[DFT (PBEsol)] hafnium zirconium titanium oxide (Hf₂ZrTiO₈) (P2), +2% biaxial strain in the (001) plane, other dimensions held: calculated smallest direct gap = 2.837 eV
[PBE+D3] wurtzite AlP (P63mc), at 0.5 GPa (remark: without LO-TO splitting): top optical phonon = 438 cm⁻¹
[DFT (r2SCAN)] Sc₄Se₃S (Pm3̄m) (remark: without LO-TO splitting): top optical phonon = 257 cm⁻¹
[rev-vdW-DF2] potassium lithium telluride (KLiTe) (P4/nmm), +1.5% biaxial strain in the (001) plane: calculated band gap = 2.22 eV
[SevenNet-0 (machine-learned potential)] LaRu3Si2 (P6/mmm), started as P63/m: energy of formation = -0.68 eV per atom
[DFT (PBEsol)] ZrSiO₄ (F4̄3m): shear modulus (Hill average) = 20.33 GPa, Young's modulus (Hill average) = 57.39 GPa, elastic constant C11 = 125.5 GPa, elastic constant C12 = 98.85 GPa, elastic constant C44 = 27.00 GPa [expt.: ZrSiO4 (phase not stated): shear modulus = 109 GPa (isotropic average); ZrSiO4 (zircon, I41/amd): Young's modulus = 207 GPa (ceramic, 5-15% porosity)]
[Stillinger-Weber (force field)] cadmium zinc mercury telluride (CdZnHg₂Te₄) (P4̄2m), +1% uniaxial strain along [001]: volume = 32.5 Å³ per atom
[DFT (PBEsol)] Rh: bulk modulus = 291 GPa [expt.: bulk modulus = 266.5 GPa (300 K)]